At the RPBE level, a lone Ru adatom on the Mn-alloyed Cu(100) surface, with Mn in 25% of top-layer sites (remark: the same calculation in r2SCAN+rVV10 missed its lab check on metal adatoms; functionals disagree on its spin; the added element's arrangement is assumed) shows an Ead, free-atom reference (negative for exothermic adsorption) of -3.719 eV.
At the r²SCAN+rVV10 level, a single Ru adatom on Ru(0001) with Bi in a quarter of its top layer (remark: this method missed its lab check on metal adatoms; the program warned about an electronic state; the slab's magnetism may be an artefact; the clean slab's structure differs between functionals; the added element's arrangement is assumed) shows an Ead, free-atom reference (negative for exothermic adsorption) of -4.736 eV.
At the DFT (PBEsol) level, a single adsorbed W atom on W(110) surface-alloyed with Cu to 25% of the top layer (remark: the same calculation in r2SCAN+rVV10 missed its lab check on metal adatoms; the added element's arrangement is assumed) shows an Ead, free-atom reference (negative for exothermic adsorption) of -7.662 eV.